Simulation summary

[r2SCAN+rVV10] tetragonal Pd5BiSe2 (palladium bismuth selenide) [I4/mmm, tetragonal]: interband contribution to ε2 at 0.5 eV = 32, interband contribution to ε2 at 0.75 eV = 20, interband contribution to ε2 at 1 eV = 14, interband contribution to ε2 at 1.25 eV = 13, interband contribution to ε2 at 1.5 eV = 18, interband contribution to ε2 at 2 eV = 23
[r²SCAN] Y3CoC4 [P-1]: interband contribution to ε2 at 0.5 eV = 38, interband contribution to ε2 at 0.75 eV = 34, interband contribution to ε2 at 1 eV = 26, interband contribution to ε2 at 1.25 eV = 24, interband contribution to ε2 at 1.5 eV = 23, interband contribution to ε2 at 2 eV = 12
[r2SCAN+rVV10] tetragonal Cu2Bi2SrO4Se2 [I4/mmm, tetragonal]: interband contribution to ε2 at 0.5 eV = 14, interband contribution to ε2 at 0.75 eV = 11, interband contribution to ε2 at 1 eV = 7.7, interband contribution to ε2 at 1.25 eV = 2.1, interband contribution to ε2 at 1.5 eV = 0.67, interband contribution to ε2 at 2 eV = 0.92
[r²SCAN] orthorhombic intermetallic HfPd2Pt5 [Fmmm, orthorhombic]: interband contribution to ε2 at 0.5 eV = 98, interband contribution to ε2 at 0.75 eV = 70, interband contribution to ε2 at 1 eV = 58, interband contribution to ε2 at 1.25 eV = 50, interband contribution to ε2 at 1.5 eV = 44, interband contribution to ε2 at 2 eV = 27
[r²SCAN] orthorhombic ZrTiZnN (zirconium titanium zinc nitride) [Cmcm, orthorhombic]: interband contribution to ε2 at 3 eV = 13, interband contribution to ε2 at 5 eV = 8.2
[r2SCAN+rVV10] rhombohedral Ca3Y3ScSe8 (calcium yttrium scandium selenide) [R-3m, rhombohedral]: interband contribution to ε2 at 3 eV = 0.59, interband contribution to ε2 at 5 eV = 6.9
[r²SCAN] Ni4Cu2Si7 [C2/m]: interband contribution to ε2 at 3 eV = 17, interband contribution to ε2 at 5 eV = 9.6
[r²SCAN] tetragonal intermetallic Ca3YPd4 [P4/mmm, tetragonal]: interband contribution to ε2 at 3 eV = 5.1, interband contribution to ε2 at 5 eV = 5.1
[r²SCAN] PtAl3 [Cmcm]: interband contribution to ε2 at 3 eV = 18, interband contribution to ε2 at 5 eV = 7.0
[r²SCAN] tetragonal intermetallic SrMg4Ga4 [P42/nmc, tetragonal]: interband contribution to ε2 at 3 eV = 14, interband contribution to ε2 at 5 eV = 3.2
[r²SCAN] orthorhombic intermetallic Sr5CaAu6 [Immm, orthorhombic]: interband contribution to ε2 at 0.5 eV = 12, interband contribution to ε2 at 0.75 eV = 5.5, interband contribution to ε2 at 1 eV = 4.5, interband contribution to ε2 at 1.25 eV = 4.6, interband contribution to ε2 at 1.5 eV = 4.6, interband contribution to ε2 at 2 eV = 4.1
[r²SCAN] orthorhombic intermetallic Sr2RhPtAl4 [Amm2, orthorhombic]: interband contribution to ε2 at 3 eV = 7.2, interband contribution to ε2 at 5 eV = 5.1
[r²SCAN] Au5Zn4Bi [P4/mmm]: interband contribution to ε2 at 3 eV = 7.2, interband contribution to ε2 at 5 eV = 3.8
[r²SCAN] tetragonal intermetallic PdAu5Bi4 [I4, tetragonal]: interband contribution to ε2 at 0.5 eV = 144, interband contribution to ε2 at 0.75 eV = 90, interband contribution to ε2 at 1 eV = 63, interband contribution to ε2 at 1.25 eV = 43, interband contribution to ε2 at 1.5 eV = 30, interband contribution to ε2 at 2 eV = 22
[r²SCAN] tetragonal intermetallic Ba2PtGaAl2 [P4mm, tetragonal]: interband contribution to ε2 at 0.5 eV = 43, interband contribution to ε2 at 0.75 eV = 27, interband contribution to ε2 at 1 eV = 20, interband contribution to ε2 at 1.25 eV = 24, interband contribution to ε2 at 1.5 eV = 25, interband contribution to ε2 at 2 eV = 17
[r²SCAN] tetragonal Rh4Pt2In2B (rhodium platinum indium boride) [I4/mmm, tetragonal]: interband contribution to ε2 at 0.5 eV = 65, interband contribution to ε2 at 0.75 eV = 38, interband contribution to ε2 at 1 eV = 27, interband contribution to ε2 at 1.25 eV = 32, interband contribution to ε2 at 1.5 eV = 41, interband contribution to ε2 at 2 eV = 27
[r²SCAN] Sc4TaN5 [Immm]: interband contribution to ε2 at 0.5 eV = 4.0, interband contribution to ε2 at 0.75 eV = 12, interband contribution to ε2 at 1 eV = 26, interband contribution to ε2 at 1.25 eV = 20, interband contribution to ε2 at 1.5 eV = 7.5, interband contribution to ε2 at 2 eV = 2.1
[r²SCAN] trigonal Hf3TiP4 (hafnium titanium phosphide) [P3m1, trigonal]: interband contribution to ε2 at 0.5 eV = 49, interband contribution to ε2 at 0.75 eV = 42, interband contribution to ε2 at 1 eV = 35, interband contribution to ε2 at 1.25 eV = 30, interband contribution to ε2 at 1.5 eV = 25, interband contribution to ε2 at 2 eV = 19
[r²SCAN] stibiopalladinite (Pd5Sb2): interband contribution to ε2 at 3 eV = 9.3, interband contribution to ε2 at 5 eV = 6.9
[r²SCAN] tetragonal HfMnGe (hafnium manganese germanide) [I4/mmm, tetragonal]: interband contribution to ε2 at 3 eV = 15, interband contribution to ε2 at 5 eV = 10
[r²SCAN] hexagonal intermetallic Zr5In [P-62m, hexagonal]: interband contribution to ε2 at 3 eV = 15, interband contribution to ε2 at 5 eV = 7.7
[r2SCAN+rVV10] monoclinic AgPd2Te4 (silver palladium telluride) [P2/m, monoclinic]: interband contribution to ε2 at 0.5 eV = 41, interband contribution to ε2 at 0.75 eV = 47, interband contribution to ε2 at 1 eV = 45, interband contribution to ε2 at 1.25 eV = 42, interband contribution to ε2 at 1.5 eV = 31, interband contribution to ε2 at 2 eV = 20
[r²SCAN] monoclinic RhPt3Sb4 (rhodium platinum antimonide) [P2/m, monoclinic]: interband contribution to ε2 at 0.5 eV = 71, interband contribution to ε2 at 0.75 eV = 45, interband contribution to ε2 at 1 eV = 33, interband contribution to ε2 at 1.25 eV = 31, interband contribution to ε2 at 1.5 eV = 27, interband contribution to ε2 at 2 eV = 16
[r²SCAN] triclinic intermetallic La2Ru2In3 [P-1, triclinic]: interband contribution to ε2 at 0.5 eV = 30, interband contribution to ε2 at 0.75 eV = 29, interband contribution to ε2 at 1 eV = 27, interband contribution to ε2 at 1.25 eV = 23, interband contribution to ε2 at 1.5 eV = 24, interband contribution to ε2 at 2 eV = 24
[r²SCAN] orthorhombic intermetallic Sc3HfZr4 [Pmm2, orthorhombic]: interband contribution to ε2 at 3 eV = 15, interband contribution to ε2 at 5 eV = 6.4
[r²SCAN] hexagonal Y3Zr3NiTe2 (yttrium zirconium nickel telluride) [P-62m, hexagonal]: interband contribution to ε2 at 0.5 eV = 35, interband contribution to ε2 at 0.75 eV = 29, interband contribution to ε2 at 1 eV = 32, interband contribution to ε2 at 1.25 eV = 23, interband contribution to ε2 at 1.5 eV = 16, interband contribution to ε2 at 2 eV = 17
[r2SCAN+rVV10] monoclinic Ac2C2I [C2/c, monoclinic]: interband contribution to ε2 at 3 eV = 4.9, interband contribution to ε2 at 5 eV = 2.8
[r²SCAN] tetragonal intermetallic Mg2PdCu [P4/mmm, tetragonal]: interband contribution to ε2 at 0.5 eV = 49, interband contribution to ε2 at 0.75 eV = 29, interband contribution to ε2 at 1 eV = 14, interband contribution to ε2 at 1.25 eV = 12, interband contribution to ε2 at 1.5 eV = 6.9, interband contribution to ε2 at 2 eV = 5.6
[r²SCAN] tetragonal Nb5Cu4Si4 (niobium copper silicide) [I4/m, tetragonal]: interband contribution to ε2 at 0.5 eV = 53, interband contribution to ε2 at 0.75 eV = 42, interband contribution to ε2 at 1 eV = 37, interband contribution to ε2 at 1.25 eV = 35, interband contribution to ε2 at 1.5 eV = 28, interband contribution to ε2 at 2 eV = 20
[r²SCAN] tetragonal U2IrC2 (uranium iridium carbide) [I4/mmm, tetragonal]: interband contribution to ε2 at 0.5 eV = 44, interband contribution to ε2 at 0.75 eV = 42, interband contribution to ε2 at 1 eV = 40, interband contribution to ε2 at 1.25 eV = 40, interband contribution to ε2 at 1.5 eV = 25, interband contribution to ε2 at 2 eV = 20
[r²SCAN] rhombohedral Ti4C3P [R-3m, rhombohedral]: interband contribution to ε2 at 0.5 eV = 9.7, interband contribution to ε2 at 0.75 eV = 23, interband contribution to ε2 at 1 eV = 30, interband contribution to ε2 at 1.25 eV = 29, interband contribution to ε2 at 1.5 eV = 25, interband contribution to ε2 at 2 eV = 17
[r²SCAN] LuPb2 [I4/mmm]: interband contribution to ε2 at 3 eV = 9.1, interband contribution to ε2 at 5 eV = 6.2